Computed values

Si(110):H (1 H per top Si) after H → F exchange at 4.8 sites/nm², recoil ejection of SiF from the surface, one run with SiF recoiling as a unit at an initial 9.502 eV along the outward normal, bound to the surface by 3 Si–Si bonds, its Si starting 1.29 Å below the uppermost atom, 1.25 nm² supercell at 0 K by r²SCAN molecular dynamics → normal translational energy of SiF at t = 8.55 fs 8.55 eV, normal translational energy of SiF at t = 17.49 fs 6.71 eV, normal translational energy of SiF at t = 27.99 fs 4.65 eV, normal translational energy of SiF at t = 41.49 fs 2.88 eV, normal translational energy of SiF at t = 56.49 fs 1.91 eV, normal translational energy of SiF at t = 75.99 fs 1.24 eV